compound; space group; system; method; remark; highest phonon wavenumber at q = 0 (without LO–TO splitting) [cm^-1]
HfO4Zr; Cmmm; at 12 gigapascals; GGA-PBEsol; without LO-TO splitting; 844
SrZrSO6; P312; -; GGA-PBEsol; without LO-TO splitting; 738